Simulation summary

structural model 2 of SiO₂ on (001)-oriented Si, interstitial H (charge -1; at the interface; nearest its centre are H at 0.0 Å, Si at 1.5 Å and O at 2.3 Å) in a stack
functional: PBEsol on HSE06 geometries
remark: atoms' shifts narrowly missed their lab check; one small model of the interface
defect-induced initial-state Si 2p core-level shift for one atom 3.7 Å from the defect center: -0.37 eV
defect-induced initial-state Si 2p core-level shift for one atom 3.8 Å from the defect center: -0.29 eV
defect-induced initial-state O 1s core-level shift for one atom 3.9 Å from the defect center: -0.23 eV
defect-induced initial-state Si 2p core-level shift for one atom 3.9 Å from the defect center: -0.26 eV